DFT results

formula, space group, case, method, remark, result
W2RhAl, I4/mmm, on the lattice of W2RhCo, HSE06, -, calculated band gap 0.0 eV
chalcopyrite BeSiP2, -, -, r²SCAN, -, shear modulus (Hill average) 76.71 GPa; Young's modulus (Hill average) 183.2 GPa; elastic constant C11 175.7 GPa; elastic constant C12 59.58 GPa; elastic constant C13 62.17 GPa
BeHg4Se5, I-4, +1% biaxial strain in the (001) plane, vdW-DF2, without LO-TO splitting, top optical phonon 365 cm-1
ZrMo2N3, P-6m2, -, PBEsol, -, density of states within about 0.4 eV of the Fermi level 0.501 states/eV per atom; shear modulus (Hill average) 137.1 GPa; Young's modulus (Hill average) 360.2 GPa; elastic constant C11 532.8 GPa; elastic constant C12 217.3 GPa; elastic constant C13 224.2 GPa
HfZrSi2O8, I-4, -, HSEsol, -, calculated band gap 6.0 eV
Zr3S4Te2, P-3m1, -0.5% biaxial strain in the (0001) plane, r²SCAN, -, density of states within about 0.2 eV of the Fermi level 0.217 states/eV per atom
ordered Mg0.5Zn0.5Y, P4/mmm, -, MACE-MPA-0 (machine-learned potential), -, volume 25 Å³/atom
Zn5Ga2S8, I-4m2, -, PET-OMat-S (machine-learned potential), -, lowest optical phonon at the zone centre (negative if imaginary) 65.17 cm⁻¹; mean lattice thermal conductivity at 300 K 11.23 W/(m K); lattice thermal conductivity across the c axis at 300 K 11.01 W/(m K); lattice thermal conductivity along the c axis at 300 K 11.66 W/(m K); mean lattice thermal conductivity at 300 K with a single isotope of each element 11.55 W/(m K)
Ba3MgO4, P63/mmc, -, r²SCAN, -, volume 19 Å³/atom
K2RbSc3Te6, Cm, -, mBJ, -, calculated band gap 1.5 eV
Bi4AsPSe3S, Cm, -, SOGGA11, -, highest zone-centre vibration of the computed cell 338.4 cm⁻¹
Rb2LiBi, Cmcm, -2% biaxial strain in the (001) plane, r²SCAN+SOC, -, volume 41 Å³/atom
GaAl2P2Sb, I-4m2, -, PBEsol, -, lowest optical phonon at the zone centre (negative if imaginary) 71.32 cm⁻¹
V2CuGa, P4/mmm, -, PET-OMat-S (machine-learned potential), -, energy of formation -0.1 eV/atom
Hf2IrCo3, R-3m, -, HSE06, "doubtful: the cells may be in different spin or electronic states, so their differences needn't come from the stated change; without LO-TO splitting", top optical phonon 349 cm-1
ZnSiSb2, I-42d, -, HISS, -, volume 27 Å³/atom